DFT results

Formula; Symmetry; Functional; V/N [A^3/atom]
La₂Ni₂Zn; Immm, orthorhombic; BEEF-vdW; 21.3